First-principles data

EAM (force field) predicts that C15 ZrMo$_{2}$ (ε$_{biax}$ = +1.6% in the (001) plane) has an E$_{strain}$ of 10.04 meV atom⁻¹ and an avg. in-plane stress (+ = tension) of 5.471 GPa. PBEsol gives intermetallic HfZrCu (space group I4mm, tetragonal) a ΔE$_{f}$ of -0.15 eV per atom. PBE gives Hf$_{2}$ZrGeO$_{8}$ (space group Cm, monoclinic) a cell volume per atom of 11.3 Å³/atom. PBE gives strontium zirconium titanium oxide (Sr$_{2}$ZrTiO$_{6}$) (space group P4/mmm, tetragonal) (remark: without LO-TO splitting) a maximum zone-center phonon frequency (no LO-TO splitting) of 786 cm⁻¹.